First-principles data

| compound | case | functional | remark | result |
|---|---|---|---|---|
| α-cristobalite SiO2(101) with 4.9 single silanols per nm² | reaction O-H* + SiMe3(NMe2) → O-SiMe3* + HNMe2 (SiMe3(NMe2) = (dimethylamino)trimethylsilane), 1.63 nm² cell | r2SCAN+rVV10 | not checked against measurements | ΔE_rxn (separated reactants → adsorbed products) -1.23 eV; reaction energy to the fully separated products, referenced to the separated reactants -0.92 eV; ΔE_des (gaseous product) 0.31 eV |
| pristine GaAs(110) | C atom (bonded to H, N and C; one of 2 alike) of intact adsorbed pyridine, adsorbed at a surface density of 0.74 × 10¹⁴ per cm² | r2SCAN+rVV10 | - | C–H bond length 1.08 Å; C–N bond length 1.34 Å; internuclear distance of the carbon-carbon bond 1.38 Å; vertical offset Δz from the highest non-H atom of the pre-adsorption surface 1.9 Å |